| crystal | symmetry | measured | method | result |
|---|---|---|---|---|
| Li2ZnSnSe4 | Pc | density = 4.362 g/cm³ (monoclinic, calculated from X-ray cell) | r2SCAN+rVV10 | volumetric mass density 4.36 g cm⁻³; energy relative to competing phases -15 meV/atom; cohesive energy 3.33 eV atom⁻¹ |
| TiAl2 | Cmmm | TiAl2 (I41/amd): density = 3.512 g/cm³ (X-ray density) | DFT (PBE) | volumetric mass density 3.53 g cm⁻³; energy relative to competing phases -17 meV/atom; cohesive energy 4.48 eV atom⁻¹; density of states at the Fermi level 0.42 per eV per atom |
| tetragonal Pb3BiO4F | P4mm | - | rev-vdW-DF2 | volumetric mass density 8.44 g cm⁻³; energy relative to competing phases 36 meV/atom |
| hexagonal CaNi4Cu | P-6m2 | - | r2SCAN meta-GGA | volumetric mass density 6.91 g cm⁻³; energy relative to competing phases -2 meV/atom; cohesive energy 4.19 eV atom⁻¹; density of states at the Fermi level 0.67 per eV per atom |